In3AlAs4 [P-43m], arsenic-site bromine, ordered alloy; DD-RSH-CAM; highest stable charge: 2 e; lowest stable charge: 0.00 e
MgZnO2 [Pmc21], Mn on Mg's site, an ordered alloy; HSE06 (remark: this method missed its lab check); highest stable charge: 2 e; lowest stable charge: 0.00 e
zincblende InSb, nickel interstitial; r2SCAN+rVV10 with HSE06 band edges (remark: a lower state may be missing; a further charge may be stable; this method missed its lab check); highest stable charge: 1 e; lowest stable charge: 0.00 e
Zn4SeS3 [P-43m], zinc-site tin, ordered alloy; HSE06; highest stable charge: 2 e; lowest stable charge: 0.00 e
Al4Sb3As [P-43m], aluminum-site rhenium, ordered alloy; DD-RSH-CAM; highest stable charge: 1 e; lowest stable charge: -1 e
GaAl3P4 [P-43m], Be on Al's site, an ordered alloy; DD-RSH-CAM (remark: this method missed its lab check); highest stable charge: 0.00 e; lowest stable charge: -1 e
Al2SbAs [P-4m2], arsenic-site oxygen, ordered alloy; DD-RSH-CAM (remark: this method missed its lab check); highest stable charge: 1 e; lowest stable charge: -1 e
InAl3As4 [P-43m], interstitial Ta, an ordered alloy; r2SCAN with HSE06 band edges (remark: a lower state may be missing); highest stable charge: 2 e; lowest stable charge: -1 e
GaAlSb2 [P-4m2], Re on Ga's site, an ordered alloy; HSE06; highest stable charge: 1 e; lowest stable charge: 0.00 e
HfO2 [P42/nmc], Ag on Hf's site; r2SCAN with HSE06 band edges (remark: a further charge may be stable); highest stable charge: 1 e; lowest stable charge: -4 e
InAlP2 [P-4m2], indium-site iron; r2SCAN with HSE06 band edges (remark: this method missed its lab check); highest stable charge: 0.00 e; lowest stable charge: -1 e
B1 PbS, lead-site ruthenium; DD-RSH-CAM (remark: this method missed its lab check); highest stable charge: 1 e; lowest stable charge: 0.00 e
Bi3SbTe6 [R-3m], interstitial Ru, an ordered alloy; HSE06 (remark: a lower state may be missing; this method missed its lab check); highest stable charge: 2 e; lowest stable charge: 0.00 e
InAl3P4 [P-43m], tungsten interstitial, ordered alloy; DD-RSH-CAM (remark: a lower state may be missing; this method missed its lab check); highest stable charge: 3 e; lowest stable charge: 0.00 e
zincblende CdS, cadmium-site barium; HSE06 (remark: a charge may not be stable); highest stable charge: 2 e; lowest stable charge: 0.00 e
stibnite Sb2S3, antimony-site zirconium, 4c Wyckoff site, 5 S neighbors, mean distance 2.70 Å; DD-RSH-CAM (remark: a lower state may be missing; this method missed its lab check); highest stable charge: 1 e; lowest stable charge: -1 e
trigonal LiNbO3, lithium-site scandium; DD-RSH-CAM (remark: a further charge may be stable); highest stable charge: 2 e; lowest stable charge: 0.00 e
luzonite-type Ga3AlAs4, gallium-site manganese, ordered alloy; HSE06 (remark: this method missed its lab check); highest stable charge: 0.00 e; lowest stable charge: -1 e
MgZnSe2 [P-4m2], zinc-site iridium, ordered alloy; HSE06 (remark: a charge may not be stable); highest stable charge: 2 e
zircon-type ZrSiO4, zirconium-site barium; DD-RSH-CAM (remark: a further charge may be stable); highest stable charge: 0.00 e; lowest stable charge: -2 e